First-principles data

DFT-PBE gives the (11-20) surface of trigonal InGaSb2 (P3m1, No. 156) (9.1 Å thick film) a CBM depth below vacuum of 3.82 eV.

DFT (LDA) predicts that an atomically thin sheet of hexagonal Ga2TeSe (P6_3mc, No. 186) (3L) (remark: doubtful) has an IP of 5.56 eV.